## Ni7As in Fm-3m
r2SCAN meta-GGA results
width of the hyperbolic energy window: 0.00 eV
chroma √(a*² + b*²): 1
L* value: 84
CIELAB red–green component: 0.00
CIE b*: 1
minimum plasma frequency over polarization directions: 4.22 eV

## CrVAs2 in #26
r2SCAN meta-GGA results
remark: only rough, in a semimetal
principal plasma energy ratio ħω_p,mid/ħω_p,max: 0.55

## CsI2F in P4/mmm
r²SCAN, of the electrons alone, at long wavelengths results
birefringence Δn: 0.795
refractive index n: 1.941

## ferric niobate (FeNbO4) in #12
r²SCAN+U results
calculated bandgap: 2.71 eV
measured: FeNbO4 (phase not stated): band gap = 2.05 eV (indirect, photoelectrolysis quantum efficiency)

## ordered Mg0.8Cd0.2Se in #156
AMSET without the carriers' screening of phonons (r²SCAN's bands fitted to HSE06's, with spin-orbit coupling) results
μe (AMSET, 600 K): 37 cm²/Vs
peak n-type thermoelectric power factor S²σ at 600 K from AMSET: 1.8 μW/(cm K²)
S (AMSET, ne = 10¹⁹ cm⁻³, T = 600 K): -196 μV K⁻¹
maximum figure of merit zT under electron doping at 600 K using an assumed lattice thermal conductivity: 0.10
electron mobility μe at 600 K along the second-highest-mobility axis (AMSET): 53 cm²/Vs
electron POP scattering rate at 600 K (undoped crystal): 150.4 per ps

## Mg3ZnO4 in Pm-3m, gap: HSE06, wavelength: 1550, height: 310
MPB, on r²SCAN with the gap of HSE06 results
smallest centre-to-centre separation of a waveguide pair at λ = 1550 nm: 3420 nm

## AlRh4Sc3 in #166
r2SCAN meta-GGA results
magnetic moment: 0.00 Bohr magnetons per atom

## NbZrP in #62
G0W0@r²SCAN results
τe at 2 eV (G₀W₀): 9.8 fs
electron IMFP at 2 eV (G0W0): 3.2 nm
electron IMFP at 5 eV (G0W0): 0.5 nm
quasihole lifetime at 2 eV from one-shot GW: 9.4 fs
hot-hole inelastic mean free path λh at 2 eV from one-shot GW: 1.4 nm

## SnAl5Sr5(11-20) slab in #187
r2SCAN meta-GGA results
work function: 3.11 eV

## SnNi2Mg2 in #71
Meep, on r²SCAN results
dense-line contrast of the mask: 93.3 %
mask ΔBF between two pitches: 14.1 nm

## Ra2Ge in Pnma, (010) surface
r2SCAN meta-GGA results
E_surf: 0.42 J m-2

## PbLiCl3 in #36
HSE06+D3 results
calculated minimum vertical gap between the valence and conduction bands: 4.70 eV
crystal density: 4.07 g/cm3
energy above the convex hull of competing phases: 82 meV atom⁻¹

## Sn3TlTe4(110) slab in #65
r²SCAN+rVV10 results
work function: 4.22 eV

## CuRhZr(021) slab in #63
r2SCAN meta-GGA results
work function: 3.49 eV

## ordered ScSe0.8S0.2 in #87
r2SCAN meta-GGA results
crystal density: 4.78 g/cm3
energy above the convex hull of competing phases: 36 meV atom⁻¹
crystal binding energy relative to isolated atoms: 5.19 eV per atom
electronic density of states at the Fermi level N(EF): 0.38 per eV per atom

## paraelectric strontium bismuth niobium oxide
r²SCAN with the gap of HSE06, with independent particles results
maximum principal long-wavelength index of refraction: 2.32
WDD single-effective-oscillator energy Eo: 7.5 eV

## In5Lu3O12 in #230
HSE06 hybrid DFT results
calculated bandgap: 3.23 eV

## Lu2O3 in Ia-3, (111) surface
r2SCAN meta-GGA results
ionization potential: 5.67 eV

## Cr3ScMg2Se8 in #166
r2SCAN meta-GGA results
site magnetic moment (max.): 2.95 μ_B
Js: 0.00 T
energy gain of the FM state over the most stable alternative spin configuration: -2 meV per magnetic atom

## orthorhombic potassium tetrathioantimonate
r²SCAN+rVV10 results
magnetic moment: 0.00 Bohr magnetons per atom

## Cd3Te2Se in Cc
r²SCAN+rVV10 results
maximum acousto-optic figure of merit M2 for longitudinal waves: 18.30 10⁻¹⁵ s³/kg
max. Brillouin FOM (n⁷p²/ρv): 12.6 10⁻⁹ m² s/kg
pressure coefficient of the mean refractive index: -8.00 10⁻³ per GPa
max. stress optical coefficient (SOC): 45.27 per TPa

## BeMo in #221
r2SCAN meta-GGA results
root mean square Fermi velocity: 5.78 10⁵ m/s
ωp (E ∥ a): 7.80 eV
ħω_p,b: 7.80 eV
unscreened plasma frequency along c: 7.80 eV

## OsGe in #198
HSE06 hybrid DFT results
calculated minimum vertical gap between the valence and conduction bands: 0.99 eV

## Mg3Ba2F10 in #12
G0W0@r²SCAN (with r²SCAN's spin-orbit coupling added) results
calculated direct QP gap (G₀W₀+SOC): 11.82 eV
calculated direct QP gap minus fundamental QP gap (G_0W_0, SOC included): 0.00 eV

## CdSrK2Sb2 in #26
HSE06 hybrid DFT results
highest principal lattice thermal conductivity at 300 K from the Peierls–Boltzmann equation with the HSE06 hybrid functional: 1.09 W/m-K

## SnZn2SiN4 in #31
the Wannier-Mott model (on r²SCAN's masses and permittivity) results
remark: by the Wannier-Mott model
calculated excitonic binding energy entering the optical bandgap: 0.08 eV

## Pd2As in P-62m
r2SCAN meta-GGA results
crystal density: 10.18 g/cm3
energy above the convex hull of competing phases: 14 meV atom⁻¹
crystal binding energy relative to isolated atoms: 4.05 eV per atom
electronic density of states at the Fermi level N(EF): 0.54 per eV per atom
measured: density = 10.44 g/cm³ (β, Fe2P type (C22), X-ray density)

## CuZrGeAs in #129
r2SCAN meta-GGA results
magnetic moment: 0.00 Bohr magnetons per atom

## BaAg2Sn2 in I4/mmm
r2SCAN meta-GGA results
formation energy per atom: -0.43 eV per atom

## Zn3Zr3O in #227
DFT (PBEsol) results
B0: 138 GPa

## Sc3GeSe2 in #71
r2SCAN meta-GGA results
phonon-limited resistivity along the most conductive direction at 300 K: 17.52 micro-ohm cm

## ruthenia (RuO2) in #136
DFT-LDA results
R(58.4 nm) from TDDFT: 11.6 %
R(30.4 nm) from TDDFT: 1.7 %
TDDFT absorption depth at 58.4 nm: 6.4 nm
TDDFT absorption depth at 30.4 nm: 12.8 nm